SevenNet-0 (machine-learned potential) predicts that a neutral nitrogen self-interstitial (Nᵢ) in ordered In₀.₂₅Ga₀.₂₅Al₀.₅N (space group No. 111) (32-atom cell, chemical potentials of the pure elements) has a defect formation enthalpy ΔHf of 2.64 eV.
r²SCAN predicts that a neutral vacant strontium site (VSr) (9-fold site) in SrSi₂ (space group No. 62) (24-atom supercell, Si-rich conditions) (remark: doubtful: it includes the strain energy of another functional's geometry) has a defect formation enthalpy ΔHf of 3.33 eV.
vdW-DF-C09 gives a neutral vacant tin site (VSn) (site 1 of 2) in ordered Sn₀.₇₅Ge₀.₂₅O₂ (space group No. 65) (24-atom cell, chemical potentials of the pure elements) (remark: doubtful: it includes the strain energy of another functional's geometry) a defect formation enthalpy ΔHf of 11.03 eV.
GGA-PBE predicts that a neutral vacant strontium site (Va(Sr)) (site 1 of 3) in Sr₃VMnO₈ (space group No. 160) (26-atom cell, chemical potentials of the pure elements) (remark: doubtful: it includes the strain energy of another functional's geometry) has a defect formation enthalpy ΔHf of 6.65 eV.
PET-MAD-S 1.6 (machine-learned potential) gives a neutral vacant zinc site (VZn) in Sc₂ZnAl (space group No. 225) (32-atom cell, chemical potentials of the pure elements) a defect formation enthalpy ΔHf of 1.57 eV.
SevenNet-0 (machine-learned potential) predicts that a neutral copper interstitial (Cuᵢ) in SiO₂ (space group No. 33) (24-atom supercell, Si-rich conditions) has a defect formation enthalpy ΔHf of 3.28 eV.
GGA-PBEsol predicts that a neutral vacant titanium site (VTi) (site 2 of 2) in ordered Zr₀.₂Ti₀.₈N (space group No. 12) (30-atom cell, chemical potentials of the pure elements) has a defect formation enthalpy ΔHf of 3.50 eV.
GGA-PBE predicts that a neutral tantalum-on-silicon antisite defect (TaSi) (site 1 of 2) in TaTi₃Si₄ (space group No. 47) (32-atom cell, chemical potentials of the pure elements) (remark: doubtful: it includes the strain energy of another functional's geometry) has a defect formation enthalpy ΔHf of 1.13 eV.
TPSS gives a neutral vacant antimony site (VSb) in Al₃PAsSb (space group No. 156) (24-atom cell, chemical potentials of the pure elements) (remark: doubtful: it includes the strain energy of another functional's geometry) a defect formation enthalpy ΔHf of 2.69 eV.
GGA-PBE gives a neutral indium-on-antimony antisite defect (InSb) (site 2 of 7) in In₆GaSb₇ (space group No. 160) (42-atom cell, chemical potentials of the pure elements) a defect formation enthalpy ΔHf of 1.29 eV.
MACE-MPA-0 (machine-learned potential) gives a neutral zinc self-interstitial (Znᵢ) in MgZn₂Te₃ (space group No. 25) (24-atom cell, chemical potentials of the pure elements) a defect formation enthalpy ΔHf of 1.63 eV.
rev-vdW-DF2 gives a neutral Mo vacancy (next to 6 Se) in MoSeTe (space group P-6m2) (24-atom cell, from the pure elements) a defect formation enthalpy ΔHf of 4.96 eV.
MACE-MPA-0 (machine-learned potential) gives a neutral cobalt-on-aluminum antisite defect (CoAl) (10-fold site) in RuCoAl₄ (space group No. 166) (24-atom cell, chemical potentials of the pure elements) a defect formation enthalpy ΔHf of 0.92 eV.
r2SCAN+D3(BJ)-ATM gives a neutral tin-on-sulfur antisite defect (SnS) (next to 1 Sn) in SrSnS₃ (space group No. 62) (40-atom cell, chemical potentials of the pure elements) (remark: doubtful: it includes the strain energy of another functional's geometry) a defect formation enthalpy ΔHf of 3.88 eV.
SevenNet-l3i5 (machine-learned potential) predicts that a neutral oxygen interstitial (Oᵢ) in hcp Ru (36-atom cell, chemical potentials of the pure elements) has a defect formation enthalpy ΔHf of 3.43 eV.
MACE-MPA-0 (machine-learned potential) predicts that a neutral hydrogen interstitial (Hᵢ) in orthorhombic LiMgN (24-atom cell, chemical potentials of the pure elements) has a defect formation enthalpy ΔHf of 0.14 eV.
GGA-PBEsol predicts that a neutral hydrogen interstitial (Hᵢ) in AlCu (space group No. 123) (32-atom supercell, Al-rich conditions) (remark: doubtful: it includes the strain energy of another functional's geometry) has a defect formation enthalpy ΔHf of 0.80 eV.
PET-MAD-S 1.6 (machine-learned potential) predicts that a neutral vacant silver site (VAg) (site 2 of 2) in Ag₃O₄ (space group No. 14) (28-atom supercell, Ag-rich conditions) has a defect formation enthalpy ΔHf of 2.99 eV.
PET-OMAD-S (machine-learned potential) predicts that a neutral scandium-on-gallium antisite defect (ScGa) in ordered Sc₀.₅Ga₀.₂₅Al₀.₂₅N (space group No. 160) (32-atom cell, chemical potentials of the pure elements) has a defect formation enthalpy ΔHf of -3.67 eV.
GGA-PBEsol predicts that a neutral vacant nickel site (VNi) in CeNiAs (space group No. 194) (24-atom cell, chemical potentials of the pure elements) has a defect formation enthalpy ΔHf of 0.91 eV.
PBE+D3(BJ) predicts that a neutral S-on-Mo antisite in WMoS2Se2 (space group P3m1) (24-atom cell, from the pure elements) has a defect formation enthalpy ΔHf of 5.72 eV.
GGA-PBE gives a neutral silicon-on-germanium antisite defect (SiGe) (next to 4 Ge) in Ge₂Si (space group No. 31) (24-atom supercell, Ge-rich conditions) (remark: doubtful) a defect formation enthalpy ΔHf of -0.05 eV.
MACE-MPA-0+D3(BJ) (machine-learned potential) gives a neutral Ga interstitial in ScGa2AlN4 (space group P-42m) (32-atom cell, from the pure elements) a defect formation enthalpy ΔHf of 4.09 eV.
GGA-PBE gives a neutral Sb-on-Au antisite in AuSb2 (space group Pa-3) (24-atom cell, Au-rich) (remark: doubtful) a defect formation enthalpy ΔHf of 1.11 eV.
MACE-MPA-0 (machine-learned potential) predicts that a neutral vacant phosphorus site (VP) in WP (space group No. 187) (36-atom supercell, W-rich conditions) has a defect formation enthalpy ΔHf of 1.40 eV.
LAK gives a neutral vacant lead site (VPb) (next to 5 S and 1 Se) in ordered PbSnS₁.₅Se₀.₅ (space group No. 1) (32-atom cell, chemical potentials of the pure elements) (remark: doubtful: it includes the strain energy of another functional's geometry) a defect formation enthalpy ΔHf of 0.74 eV.
PBE+D3(BJ) gives a neutral vacant sulfur site (VS) (site 1 of 6) in ZrMoS₃Te (space group No. 156) (36-atom cell, chemical potentials of the pure elements) a defect formation enthalpy ΔHf of 2.82 eV.
r²SCAN predicts that a neutral N vacancy (site 4 of 4) in Zr3Ti4N7 (space group C2/m) (42-atom cell, from the pure elements) has a defect formation enthalpy ΔHf of 3.34 eV.
GGA-PBEsol gives a neutral vacant oxygen site (VO) in TiO₂-II (space group No. 60) (24-atom supercell, O-rich conditions) a defect formation enthalpy ΔHf of 5.50 eV.
PET-OMat-S (machine-learned potential) predicts that a neutral vacant carbon site (VC) (next to 1 Ge and 3 Si) in GeSi₂C₃ (space group No. 156) (24-atom cell, chemical potentials of the pure elements) has a defect formation enthalpy ΔHf of 3.26 eV.
GGA-PBE gives a neutral antimony self-interstitial (Sbᵢ) in In₆As₅Sb (space group No. 6) (24-atom cell, chemical potentials of the pure elements) (remark: doubtful) a defect formation enthalpy ΔHf of 2.78 eV.
GGA-PBE gives a neutral vacant indium site (VIn) (next to 4 P) in In₃P₂As (space group No. 119) (30-atom cell, chemical potentials of the pure elements) a defect formation enthalpy ΔHf of 4.13 eV.